Computed values

| crystal | space group | functional | result |
|---|---|---|---|
| Y₅N₄ | I4/mmm, #139 | r2SCAN meta-GGA | atomic volume 16 Å³/atom |
| tetrapalladium sulfide (Pd₄S) | P4̄2₁c, #114 | r2SCAN meta-GGA | bulk modulus B 157 GPa |
| BeSi₂O₅ | Aem2, #39 | HSE06 hybrid DFT | calculated electronic band gap 7.8 eV |
| CsCe(BO₃)(CN₂) | P1̄, #2 | HSE06 hybrid DFT | calculated E_g (direct) 2.44 eV |